First-principles data

Q: What does r2SCAN+U give for Pb4Mn3AlO4(BO3)4 (P-1)?
A: The rigidity modulus is 34 GPa and the E is 88 GPa.

Task: estimate the r2SCAN result for cubic AlBe4Cu (F-43m).
Answer: rigidity modulus 118 GPa and E 272 GPa

Q: What does r2SCAN+rVV10 give for tetragonal AcH6Th2 (I4/mmm)?
A: The rigidity modulus is 32 GPa and the E is 85 GPa.

Q: What does r2SCAN give for KCuP (P63/mmc)?
A: The rigidity modulus is 22 GPa and the E is 58 GPa.

Q: What does r2SCAN give for tetragonal LuSnTi (I4/mmm)?
A: The rigidity modulus is 44.9 GPa and the E is 114 GPa.

Q: What does r2SCAN+rVV10 give for cubic cadmium peroxide?
A: The rigidity modulus is 39 GPa and the E is 107 GPa.

Q: What does r2SCAN+rVV10 give for Tl2PS3 (P-1)?
A: The rigidity modulus is 8 GPa and the E is 22 GPa.

Q: What does PBE give for Ti6CSb2N (Fm-3m)?
A: The rigidity modulus is 23 GPa and the E is 66 GPa.

Task: estimate the r2SCAN result for zircon-type scandium orthoarsenate.
Answer: rigidity modulus 77 GPa and E 199 GPa

Q: What does r2SCAN give for tetragonal zirconium silicon selenide (P4/nmm)?
A: The rigidity modulus is 59 GPa and the E is 143 GPa.

Task: estimate the r2SCAN result for trigonal manganese(IV) oxide (P-31m).
Answer: rigidity modulus 155 GPa and E 386 GPa

Task: estimate the r2SCAN+rVV10 result for monoclinic Cl6Cu2Pt (C2/m).
Answer: rigidity modulus 8 GPa and E 22 GPa

Task: estimate the r2SCAN result for rhombohedral lithium aluminum disulfide (R-3m).
Answer: rigidity modulus 49.1 GPa and E 118 GPa

Q: What does r2SCAN give for orthorhombic BCFeTi (Cmcm)?
A: The rigidity modulus is 176 GPa and the E is 417 GPa.

Task: estimate the r2SCAN result for EuCu2Si2 (I4/mmm).
Answer: rigidity modulus 67.6 GPa and E 166 GPa

Q: What does r2SCAN give for cubic CoOsU2 (P213)?
A: The rigidity modulus is 52 GPa and the E is 145 GPa.

Q: What does r2SCAN give for trigonal BeCo2Ge2 (P-3m1)?
A: The rigidity modulus is 82 GPa and the E is 212 GPa.

Task: estimate the PBE result for tetragonal sodium tetrafluoroaurate(III) (I4/mcm).
Answer: rigidity modulus 13.1 GPa and E 34 GPa

Q: What does r2SCAN give for C14 zirconium dialuminide?
A: The rigidity modulus is 99 GPa and the E is 234 GPa.

Task: estimate the r2SCAN result for anti-Ruddlesden-Popper Ca4OSb2.
Answer: rigidity modulus 37 GPa and E 90 GPa

Q: What does r2SCAN give for Rh2AlPb (P63/mmc)?
A: The rigidity modulus is 50 GPa and the E is 135 GPa.

Task: estimate the r2SCAN result for tetragonal Al5SiTiV (P4/mmm).
Answer: rigidity modulus 99 GPa and E 236 GPa

Q: What does r2SCAN give for tetragonal Ba2Br2O2Zn (I4/mmm)?
A: The rigidity modulus is 24 GPa and the E is 61 GPa.

Task: estimate the r2SCAN result for trigonal Be2P2Yb (P-3m1) (nonmagnetic calculation).
Answer: rigidity modulus 65 GPa and E 156 GPa

Task: estimate the r2SCAN result for hexagonal B2MoOs2Sc (P-62m).
Answer: rigidity modulus 188.5 GPa and E 465 GPa

Q: What does r2SCAN give for orthorhombic Sc3Si8Zr (Pmm2)?
A: The rigidity modulus is 79.4 GPa and the E is 188 GPa.

Q: What does r2SCAN+rVV10 give for tetragonal BrCu2GaSe2 (I-4m2)?
A: The rigidity modulus is 23 GPa and the E is 61 GPa.

Q: What does r2SCAN give for rhombohedral LaSe2Y (R-3m)?
A: The rigidity modulus is 35 GPa and the E is 92 GPa.

Task: estimate the r2SCAN result for trigonal Ir2Ru2Zn (P-3m1).
Answer: rigidity modulus 135 GPa and E 352 GPa

Q: What does r2SCAN give for cubic BaKO6Ta2 (Fm-3m)?
A: The rigidity modulus is 120 GPa and the E is 300 GPa.

Q: What does PBE give for cubic LuPd2Zn (Fm-3m)?
A: The rigidity modulus is 10.4 GPa and the E is 30 GPa.

Q: What does r2SCAN give for tetragonal BOsSr (P4/nmm)?
A: The rigidity modulus is 24 GPa and the E is 61 GPa.